Relaxed structures from a DFT study of an O vacancy near the interface of HfO2 on GaN(0001)

They can include metastable forms and reference structures, such as a clean host or a free molecule. Learned potentials proposed many of the starting structures, and made any amorphous part.

A periodic cell (Ga150H8Hf72N150O145), relaxed in HSE06:
525
Lattice="11.037 11.47 0 -11.92 11.47 0 0.3635 -0.1144 23.3649" pbc="T T T"
N -2.532 2.602 0.085
N 2.565 3.977 0.118
N -6.591 6.388 0.124
N 4.892 6.384 0.122
N -1.23 7.873 0.101
N -10.485 10.252 0.114
N 0.992 10.253 0.118
N -5.202 11.89 0.085
N 6.278 11.891 0.089
N -2.972 14.071 0.097
N -6.147 14.848 0.088
N 5.335 14.847 0.085
N 2.128 15.448 0.123
N -1.67 19.336 0.086
N 0.572 1.596 0.191
N -0.505 4.724 0.155
N 1.836 7.023 0.151
N -4.482 8.635 0.209
N 6.998 8.632 0.206
N -7.316 9.344 0.217
N 4.165 9.344 0.215
N 0.131 13.063 0.195
N -0.945 16.192 0.164
N 1.396 18.497 0.161
N -3.473 5.637 0.276
N -2.149 10.927 0.335
N 9.332 10.926 0.327
N -3.912 17.104 0.274
N -8.254 12.449 0.37
N 3.223 12.449 0.366
Ga 4.371 4.57 0.723
Ga 0.554 8.429 0.706
Ga -2.662 9.079 0.728
Ga 3.93 16.039 0.725
Ga 0.107 19.898 0.701
Ga -3.1 20.544 0.714
Ga -0.748 2.912 0.822
Ga 1.259 5.26 0.806
Ga -1.646 6.109 0.828
Ga -5.64 10.077 0.846
Ga 5.838 10.074 0.841
Ga -8.682 10.597 0.77
Ga 2.796 10.595 0.765
Ga -3.438 12.315 0.792
Ga 8.043 12.314 0.789
Ga -1.19 14.381 0.829
Ga -4.377 15.256 0.784
Ga 7.103 15.258 0.782
Ga 0.817 16.728 0.81
Ga -2.088 17.578 0.83
Ga -4.849 6.861 0.948
Ga 3.557 7.61 0.892
Ga -6.529 13.097 0.873
Ga 4.948 13.095 0.873
Ga -9.674 13.672 0.906
Ga 1.806 13.673 0.905
Ga -5.289 18.328 0.948
Ga 3.114 19.08 0.903
Ga -11.813 11.392 0.984
Ga -0.335 11.388 0.991
N 4.443 4.576 2.724
N 0.512 8.393 2.711
N -2.598 9.137 2.729
N 4.003 16.047 2.724
N 0.07 19.864 2.707
N -3.037 20.606 2.72
N -0.802 3.004 2.793
N -3.904 3.816 2.756
N 1.356 5.317 2.768
N -1.702 6.103 2.783
N 3.577 7.621 2.82
N -5.653 9.977 2.801
N 5.826 9.976 2.797
N -8.748 10.668 2.763
N 2.729 10.667 2.761
N -3.453 12.233 2.759
N 8.028 12.233 2.754
N -6.54 13.011 2.807
N 4.937 13.012 2.805
N -9.65 13.729 2.84
N 1.827 13.728 2.84
N -1.243 14.473 2.799
N -4.346 15.286 2.759
N 0.915 16.788 2.772
N -2.144 17.573 2.785
N 3.137 19.093 2.827
N -4.814 6.858 2.852
N -0.375 11.416 2.889
N -5.256 18.326 2.851
N -0.815 22.886 2.882
Ga -2.577 2.537 3.41
Ga 2.697 4.061 3.407
Ga -0.396 4.802 3.414
Ga -3.459 5.59 3.43
Ga 4.887 6.335 3.43
Ga 1.796 7.106 3.4
Ga -1.255 7.896 3.385
Ga -4.348 8.667 3.415
Ga 7.132 8.666 3.408
Ga -7.421 9.421 3.409
Ga 4.057 9.419 3.403
Ga -10.497 10.14 3.424
Ga 0.982 10.14 3.427
Ga -2.17 10.914 3.416
Ga 9.31 10.912 3.408
Ga -5.208 11.744 3.433
Ga 6.271 11.743 3.426
Ga -8.309 12.45 3.411
Ga 3.168 12.448 3.409
Ga -3.019 14.006 3.413
Ga -6.124 14.806 3.398
Ga 5.355 14.806 3.395
Ga 2.255 15.53 3.407
Ga -0.837 16.272 3.416
Ga -3.901 17.058 3.431
Ga 4.447 17.805 3.432
Ga 1.353 18.577 3.4
Ga -1.696 19.366 3.382
Ga 0.504 1.749 3.464
Ga 0.063 13.218 3.468
N 0.499 1.762 5.404
N 2.708 4.066 5.368
N -0.387 4.818 5.379
N -3.465 5.595 5.382
N 4.911 6.353 5.378
N 1.814 7.112 5.365
N -1.262 7.887 5.357
N 7.133 8.649 5.366
N -4.346 8.651 5.372
N -7.429 9.407 5.367
N 4.048 9.405 5.362
N 0.954 10.159 5.383
N -2.153 10.928 5.372
N 9.327 10.927 5.364
N -5.215 11.711 5.377
N 6.263 11.71 5.37
N -8.313 12.461 5.364
N 3.163 12.46 5.361
N 0.057 13.231 5.409
N -3.02 13.998 5.379
N 8.459 13.999 5.375
N -6.113 14.781 5.355
N 5.365 14.781 5.351
N 2.266 15.535 5.367
N -0.828 16.288 5.381
N -3.907 17.063 5.383
N 4.471 17.825 5.379
N 1.373 18.583 5.365
N -1.702 19.357 5.354
N 0.515 21.63 5.379
Ga 2.278 2.269 5.982
Ga -0.818 3.043 6.032
Ga 4.478 4.572 5.996
Ga 1.378 5.332 6.008
Ga -1.698 6.107 6.011
Ga -4.798 6.873 6.008
Ga 6.68 6.872 6.005
Ga 3.582 7.628 5.997
Ga 0.495 8.382 6.016
Ga -2.586 9.152 6.025
Ga 8.893 9.151 6.018
Ga -5.667 9.924 6.005
Ga 5.81 9.921 5.996
Ga -8.754 10.676 5.997
Ga 2.724 10.675 5.995
Ga -0.384 11.437 6.001
Ga 11.096 11.437 5.994
Ga -3.456 12.21 6.02
Ga 8.023 12.209 6.01
Ga -6.544 12.984 5.978
Ga 4.933 12.983 5.968
Ga 1.836 13.739 5.983
Ga -1.26 14.512 6.036
Ga -4.344 15.275 6
Ga 7.134 15.277 5.995
Ga 4.036 16.043 5.992
Ga 0.937 16.803 6.006
Ga -2.14 17.577 6.01
Ga 3.141 19.1 5.999
Ga 0.054 19.853 6.015
N 2.281 2.27 7.928
N 4.492 4.57 7.941
N 5.804 9.913 7.946
N -8.76 10.679 7.945
N 2.718 10.678 7.943
N 11.096 11.455 7.948
N -6.531 12.969 7.922
N 4.943 12.967 7.908
N 1.838 13.74 7.93
N 7.144 15.272 7.948
N 4.049 16.044 7.935
N -0.808 3.049 8.007
N 1.381 5.333 7.977
N -1.702 6.105 7.976
N -4.801 6.878 7.97
N 6.676 6.876 7.968
N 3.579 7.627 7.96
N 0.487 8.383 7.976
N -2.586 9.16 7.985
N 8.893 9.158 7.976
N -5.673 9.917 7.956
N -0.384 11.455 7.957
N -3.451 12.199 7.975
N 8.027 12.197 7.964
N -1.25 14.518 8.011
N -4.332 15.27 7.954
N 0.941 16.806 7.974
N -2.145 17.576 7.974
N 3.139 19.099 7.962
N 0.047 19.855 7.973
Ga 2.729 4.048 8.545
Ga -8.299 12.472 8.537
Ga 3.179 12.472 8.534
Ga -6.106 14.748 8.546
Ga 5.367 14.746 8.532
Ga 2.287 15.52 8.542
Ga 0.533 1.751 8.591
Ga -0.384 4.848 8.637
Ga -3.476 5.598 8.584
Ga 4.906 6.357 8.593
Ga 1.819 7.121 8.605
Ga -1.282 7.884 8.644
Ga -4.352 8.665 8.636
Ga 7.127 8.664 8.628
Ga -7.433 9.412 8.594
Ga 4.045 9.41 8.59
Ga 0.942 10.182 8.561
Ga -2.127 10.933 8.646
Ga 9.354 10.93 8.632
Ga -5.224 11.69 8.597
Ga 6.25 11.688 8.578
Ga 0.091 13.223 8.597
Ga -3.027 13.978 8.595
Ga 8.45 13.978 8.58
Ga -0.824 16.32 8.631
Ga -3.919 17.067 8.583
Ga 4.465 17.828 8.592
Ga 1.379 18.594 8.604
Ga -1.723 19.356 8.638
Ga 0.501 21.655 8.561
N 2.764 4.035 10.482
N -3.5 5.59 10.534
N -7.447 9.419 10.549
N 4.032 9.417 10.545
N 0.938 10.195 10.495
N -5.211 11.676 10.546
N 6.26 11.673 10.523
N -8.276 12.479 10.461
N 3.203 12.479 10.458
N -6.09 14.732 10.48
N 5.374 14.726 10.459
N 2.323 15.509 10.479
N -3.943 17.061 10.533
N 0.496 21.669 10.496
N 0.566 1.765 10.566
N -0.374 4.857 10.649
N 4.878 6.357 10.559
N 1.798 7.116 10.588
N -1.291 7.883 10.603
N -4.364 8.679 10.589
N 7.116 8.679 10.581
N -2.104 10.943 10.612
N 9.379 10.938 10.596
N 0.123 13.239 10.577
N -3.023 13.96 10.573
N 8.449 13.957 10.552
N -0.812 16.332 10.638
N 4.438 17.827 10.559
N 1.358 18.591 10.588
N -1.73 19.357 10.595
Ga 2.369 2.266 11.126
Ga -0.805 3.028 11.067
Ga 4.522 4.532 11.116
Ga 1.468 5.278 11.133
Ga -4.812 6.896 11.144
Ga 6.665 6.9 11.143
Ga 0.469 8.448 11.121
Ga -8.771 10.718 11.081
Ga 2.709 10.718 11.077
Ga 1.933 13.739 11.123
Ga -1.241 14.51 11.078
Ga -4.357 15.264 11.077
Ga 7.106 15.258 11.053
Ga 4.084 16 11.112
Ga 1.027 16.752 11.126
Ga 0.028 19.922 11.118
Ga 3.564 7.659 11.186
Ga -0.338 11.446 11.243
Ga 11.138 11.449 11.249
Ga -3.474 12.149 11.203
Ga 8.001 12.141 11.156
Ga -6.524 12.964 11.16
Ga 4.957 12.961 11.157
Ga 3.125 19.129 11.187
Ga -1.776 6.124 11.296
Ga -2.601 9.162 11.34
Ga 8.879 9.162 11.331
Ga -5.707 9.942 11.274
Ga 5.773 9.942 11.258
Ga -2.213 17.596 11.276
O -0.886 2.788 12.917
O 2.06 5.264 12.948
H -2.624 9.251 12.895
H 8.852 9.251 12.887
O -8.981 11.018 12.866
O 2.509 11.023 12.861
O -1.302 14.333 12.942
O 7.069 15.161 12.923
O -7.134 15.696 12.943
O 4.354 15.697 12.94
O 1.611 16.736 12.941
O 2.497 2.38 13.022
O -5.077 6.898 12.987
O 6.391 6.91 12.983
O 0.632 8.619 12.995
O 4.938 12.739 12.959
O -6.566 12.766 12.96
O 2.073 13.859 13.015
O -4.335 15.207 12.979
O -2.654 17.705 13.045
O 0.189 20.096 12.994
O 0.33 0.076 13.119
O -2.212 6.243 13.071
O 3.38 7.878 13.068
O -5.848 9.919 13.13
O 5.651 9.93 13.12
O -0.101 11.542 13.112
O -3.596 12.103 13.136
O 7.869 12.083 13.078
O 2.948 19.336 13.072
Hf 1.535 7.038 13.892
Hf 8.368 13.943 13.892
Hf -3.055 13.993 13.922
Hf 1.097 18.516 13.884
Hf 0.687 1.925 13.981
Hf 0.259 13.377 13.97
Hf -5.06 5.105 14.088
Hf -5.519 16.581 14.078
Hf -6.333 8.058 14.173
Hf 5.122 8.054 14.181
Hf -8.009 12.294 14.155
Hf 3.487 12.287 14.161
Hf 3.338 4.337 14.349
Hf -10.254 10.198 14.343
Hf 1.242 10.191 14.334
Hf 2.893 15.806 14.326
O 4.678 6.064 14.611
Hf 6.876 11.09 14.598
O 4.246 17.508 14.611
O -0.038 5.985 14.692
Hf -4.56 11.105 14.655
O -0.493 17.467 14.672
O -2.484 4.093 15.05
Hf -2.047 6.18 15.006
O -4.653 9.015 14.976
O 6.8 9.012 14.992
Hf -2.496 17.697 14.976
O 1.456 12.27 15.141
O 1.477 3.408 15.194
O 3.098 10.446 15.161
O -8.396 10.461 15.174
O -10.069 12.261 15.152
O 1.047 14.858 15.187
O -1.432 13.256 15.319
O -1.022 1.826 15.358
O 2.407 5.902 15.429
O 3.546 13.996 15.441
O 1.951 17.367 15.422
O 1.464 8.277 15.474
O 5.132 11.848 15.55
O -6.344 11.873 15.529
O 7.295 13.181 15.49
O -7.972 13.979 15.46
O -4.481 17.701 15.528
O 1.019 19.736 15.48
O -4.045 6.294 15.562
O -4.14 13.188 15.554
O -5.966 15.549 15.743
O -0.131 10.159 15.801
O 5.582 15.562 15.779
O -0.61 21.603 15.796
O -2.916 10.724 15.879
O 8.532 10.747 15.862
O -7.189 8.389 16.111
O 4.287 8.383 16.122
O -1.785 7.935 16.226
O -2.259 19.401 16.214
Hf 0.693 4.944 16.332
Hf 0.221 16.382 16.285
Hf -3.635 8.85 16.658
Hf 7.834 8.901 16.671
Hf 10.288 11.644 16.672
Hf -1.188 11.655 16.675
Hf -5.941 13.696 16.686
Hf 5.58 13.691 16.697
O -2.098 16.621 16.721
Hf -7.265 10.413 16.848
Hf -2.625 14.548 16.83
Hf -2.101 3.132 16.894
O -1.495 5.258 16.863
Hf 4.191 10.386 16.867
Hf 2.982 7.122 17
Hf 2.103 13.682 17.019
Hf 2.551 18.593 16.972
O -5.227 10.176 17.125
Hf -9.409 13.677 17.05
Hf 0.004 8.584 17.169
O 6.224 10.161 17.167
Hf -0.466 20.031 17.181
O 4.647 5.86 17.315
O 1.965 15.794 17.335
O 4.198 17.319 17.304
O 2.428 4.337 17.359
Hf -4.81 5.456 17.415
Hf -5.25 16.923 17.398
O 0.729 6.592 17.504
O 0.402 12.735 17.533
O -4.432 14.921 17.543
O 0.152 18.001 17.491
O 0.841 1.188 17.561
O -0.099 3.584 17.601
O 7.102 14.916 17.572
O -0.619 15.141 17.639
O -8.384 11.975 17.709
O 3.1 11.979 17.718
O -4.574 7.499 17.891
O 6.936 7.493 17.868
O 2.064 8.891 17.866
O 1.557 20.305 17.878
O -2.11 12.889 18.031
O 9.361 12.9 18.029
O -7.51 14.285 18.106
O 3.973 14.286 18.097
O -0.83 10.194 18.186
O -1.3 21.653 18.186
O -5.837 12.362 18.329
O 5.673 12.388 18.351
O -3.279 9.567 18.666
O 8.195 9.58 18.679
Hf 3.822 4.728 18.804
O -3.076 5.798 18.823
O -7.064 9.808 18.819
Hf 3.355 16.189 18.793
Hf -1.59 17.032 18.784
O -3.544 17.229 18.79
Hf -1.11 5.628 18.861
O 4.412 9.856 18.867
O 2.595 18.163 19.042
O 3.063 6.709 19.072
O -1.036 7.648 19.121
O -1.551 19.079 19.098
Hf 0.039 2.254 19.199
Hf -5.104 10.555 19.16
Hf 6.378 10.562 19.186
Hf -0.41 13.753 19.188
O -6.063 16.304 19.237
O 5.406 16.309 19.236
O 2.111 2.731 19.333
O 1.662 14.274 19.349
O -1.406 3.726 19.639
Hf -7.592 12.605 19.617
Hf 3.905 12.605 19.62
Hf -3.579 7.591 19.714
Hf -8.632 8.89 19.704
Hf 2.853 8.907 19.723
O -1.862 15.186 19.673
Hf -3.99 19.041 19.697
Hf -1.826 10.48 19.938
Hf 9.649 10.469 19.956
O -0.071 0.552 20.315
O -0.504 12.033 20.288
O -5.047 8.91 20.435
O 6.444 8.89 20.423
O -9.125 10.684 20.357
O 2.335 10.683 20.381
O -3.565 11.63 20.419
O 7.922 11.634 20.443
O -6.205 11.516 20.727
O -6.37 13.958 20.691
O 5.111 13.969 20.695
O 1.364 5.107 20.788
O 5.283 11.529 20.75
O 1.354 7.881 20.861
O 3.453 16.172 20.948
O 0.894 16.599 20.861
O 0.916 19.346 20.853
O 3.905 4.69 20.956
O -2.441 8.741 20.987
O -1.889 17.362 21.042
O -2.877 20.202 20.994
O -1.416 5.901 21.07
O -7.474 7.905 21.114
O 4.005 7.908 21.132
Hf -5.764 15.866 21.144
Hf 5.705 15.876 21.142
O -4.599 6.457 21.179
O -0.327 9.869 21.247
O -5.026 17.914 21.172
O -0.748 21.31 21.224
O 0.179 2.843 21.293
Hf -0.641 7.834 21.299
O -8.971 12.934 21.323
O 2.509 12.942 21.309
O -0.264 14.303 21.302
O -3.995 14.863 21.283
O 7.487 14.886 21.276
Hf -1.083 19.266 21.274
Hf 2.126 3.327 21.445
Hf 2.641 6.427 21.448
Hf 1.676 14.807 21.442
Hf -4.826 12.797 21.492
Hf 6.661 12.813 21.506
Hf 2.201 17.899 21.469
Hf -10.468 11.382 21.604
Hf 0.997 11.413 21.61
Hf -1.488 3.928 21.675
Hf -1.929 15.399 21.685
Hf -5.704 8.021 22.068
Hf 5.79 8.008 22.059
H -3.655 17.227 22.65
H -3.215 5.758 22.651
H -1.679 10.809 22.691
H 9.799 10.817 22.683
H -7.949 12.44 22.719
H 3.53 12.441 22.715
